First-principles data

We ran r²SCAN+rVV10 on rhombohedral CsLaIn₂Cl₆ (R3, #146) and found that its electron density of states mass is 17 m_e, its effective density of conduction states at 300 K is 1.7e+21 per cm³, its distance to the next conduction band is 0.04 eV, its hole mass is 5.4 m_e, its hole density of states mass is 7.8 m_e and its effective density of valence states at 300 K is 5.4e+20 per cm³.